First-principles data

With r2SCAN + Boltzmann transport with a constant mean free path, we obtain for Ga₃Zr₂ (Fdd2) (r2SCAN-relaxed structure, c < a < b) (remark: this method missed its lab check) a 295 K ordinary Hall coeff. (low field, B along a, − for electrons, + for holes) of 3.47 ×10⁻¹⁰ m³/C, an ordinary RH at 295 K (H ∥ b, low-field limit, negative if electron-like) of 1.28 ×10⁻¹⁰ m³/C, an ordinary Hall resistivity per unit field ρH/B at 295 K for weak B along c (negative for electron-like conduction) of 9.18 ×10⁻¹⁰ m³/C and a direction-averaged ordinary low-field Hall coefficient RH at 295 K (negative for electrons) of 4.64 ×10⁻¹⁰ m³/C. Calculations on vacant O site near the boundary between non-crystalline Al₂O₃ and non-crystalline InGa₃Zn₂O₈ (3-coordinated site (all Al) in amorphous Al₂O₃, 0.7 Å away from interface 1) with HISS (remark: one site in one model; one charge is only metastable; the same calculation in HSE06 missed its lab check) yield a Fermi level above the amorphous InGa₃Zn₂O₈ VBM at which charge states +1 and 0 have equal formation energy of 4.08 eV. Calculations on Rh3Te8 (R-3) (r2SCAN structure) with PBEsol (remark: without dispersion, so weakly bound layers or chains may lie too far apart) yield a Sharvin conductance per unit area through the (0001) plane of 0.106 ×10¹⁵ S/m², a Sharvin conductance per unit area through the (10-10) plane of 0.232 ×10¹⁵ S/m², a Sharvin conductance per unit area through the (11-20) plane of 0.231 ×10¹⁵ S/m² and a Sharvin conductance per unit area through the (10-11) plane of 0.201 ×10¹⁵ S/m². With harmonic transition-state theory on optB88-vdW//rev-vdW-DF2, we obtain for the reaction Ru(C6H6)(chd)* → Ru(cyclo[CCHCHCHCHCH])(chd)* + H* on Ru(10-11) (chd: 1,3-cyclohexadiene) (remark: the same calculation in rev-vdW-DF2 missed its lab check on barriers) a 200 °C forward rate constant, log10(k/s⁻¹) of 8.1, a 300 °C forward rate constant, log10(k/s⁻¹) of 9.1, a 400 °C forward rate constant, log10(k/s⁻¹) of 9.8, a log10 of the reverse rate constant in s⁻¹ at 300 °C, per site at unit coverages of -18.3 and a log10 γ at 300 °C, γ = reaction probability per gas-surface collision of 0.0. Calculations on a complex of a carbon-for-nitrogen substitution and a vacancy on the nitrogen sublattice (CN–VN) in β-N₄Si₃ (P6₃/m) (charge -1, spin 1/2, on the N site with 3 Si at a mean 1.73 Å and the N site with 3 Si at a mean 1.74 Å, about Cs symmetry, nucleus: N with 3 Si at 1.72 to 1.77 Å, 1.77 Å from the atom with the most spin) with r2SCAN on HSE06 geometries yield an e²Qq/h (¹⁴N) of -2.20 MHz and a Voronoi spin population of the atom of 0.080 electrons. With rev-vdW-DF2, we obtain for scission of surface-bound Rh(CH₂CHCH₂)(CO)₂ into surface-bound Rh(CH₂CHCH₂)(CO) and CO on the Al/Rh termination of RhAl(110) (remark: this method puts whole depositions too far uphill) a reaction energy E_rxn, non-interacting separate adsorbates of -0.41 eV. Calculations on V_O defect in amorphous In₂O₃ (S7 (180-atom structural model)) with HISS + transition-state theory with r2SCAN prefactors (remark: a learned potential made the glass; not checked against measurements; the highest saddle's energy is only estimated; corrected for the glass's own relaxation) yield an Ea of defect diffusion in charge state +2, 100–400 °C of 1.64 eV and a lg(D0 / cm² s⁻¹), charge state +2, Arrhenius fit over 100–400 °C of -0.5. With r2SCAN on r2SCAN+rVV10 geometries, we obtain for reacted SF6 (split into F4S (on Co) and 2 × F (on Co)) on bare Co(0001) (coverage 1.19 per nm²) (remark: other products may be lower) a work function (WF) of the surface with the adsorbed species of 4.84 eV. With LAK on r2SCAN geometries, we obtain for a Zn atom (bonded to 4 O; 3.47 Å from the defect) at an O vacancy (charge 0; the missing O was bonded to 1 In and 3 Zn; nearest metals In at 1.3 Å, Zn at 1.7 Å, Zn at 2.4 Å, Zn at 2.6 Å and Zn at 3.5 Å) in amorphous indium-zinc oxide (1:2 In:Zn) (remark: such values missed their lab check; a learned potential made the glass; the sign means little, as η is near 1) a ⁶⁷Zn NMR quadrupolar coupling parameter C_Q of 23.9 MHz. Calculations on a C atom (in C6H19HfN4; bonded to 2 H, N and C; one of 2 alike) of the adsorbed product of the step O-Hf(NEtMe)3* + N2H4 → O-Hf(NEtMe)2(NHNH2)* + HNEtMe (earlier: Hf(NEtMe)4 binds at O-H and loses NEtMe as HNEtMe) on α-cristobalite SiO₂(101) with 4.9 Q³ silanols/nm² (surface concentration Γ = 0.61 nm⁻²) with HSE06 ΔSCF on r2SCAN+rVV10 geometries (remark: not checked against measurements; the product may have lower forms) yield a shift in C 1s core binding energy relative to carbon attached to 2 H, N and another C in Hf(NMeEt)4 gas of -0.07 eV. Calculations on CH₂CO* on Si-terminated CoSi₂(111) with detailed balance with unit sticking on optB88-vdW//rev-vdW-DF2 (remark: the same calculation in rev-vdW-DF2 missed its lab check on binding energies) yield a log10 k_des (s⁻¹) at 200 °C of 1.6, a log10 k_des (s⁻¹) at 300 °C of 4.5 and a log10 k_des (s⁻¹) at 400 °C of 6.5. With r2SCAN+rVV10, we obtain for tricarbonyl(2,3-dimethylbutadiene)ruthenium adsorbed on a full inhibitor layer of butylphosphonic acid (bound by BuPO3H2 → PC4H10O3* + ½ H2; 5.6 per nm²) on pristine (100) surface of TiN (supercell area of 1.78 nm²) a minimum molecule–inhibitor H–H distance of 2.19 Å, a h(Ru) of the precursor above the uppermost heavy atom of the unperturbed layer of 4.0 Å and an adsorbate net charge from Bader analysis of -0.01 e.